We ran DFT-r2SCAN on SnVNbC (P$\bar{3}$m1, no. 164) and found that its magnitude of the V spin magnetic moment with spin-orbit coupling is 0.36 Bohr magnetons.